Calculated properties

## rhombohedral Sc5Zr3N8 (space group R-3m)
the RPA on formation and cohesion (on r²SCAN's orbitals) results
remark: from hcp Zr
ΔE_f^RPA: -2.02 eV atom⁻¹

## tetragonal Zr2Fe
the RPA on formation and cohesion (on r²SCAN's orbitals) results
remark: from hcp Zr
ΔE_f^RPA: -0.04 eV atom⁻¹

## Zr2MoIn (space group P4/mmm)
the RPA on formation and cohesion (on r²SCAN's orbitals) results
remark: from hcp Zr and fcc In
ΔE_f^RPA: -0.25 eV atom⁻¹